Simulation summary

| Crystal | Space group | Theory | Enthalpy of formation [eV per atom] | experimental value |
|---|---|---|---|---|
| Mg2Hf2Ti | I4/mmm | r2SCAN meta-GGA | 0.02 | - |
| monoclinic lithium metazirconate | - | SevenNet-l3i5 (machine-learned potential) | -2.70 | formation enthalpy = -1760.2 kJ/mol (298.15 K) |
| FeCo2Ni2 | R-3m | r2SCAN meta-GGA | 0.00 | - |
| PuZnGa | Imma | r2SCAN meta-GGA | -0.46 | - |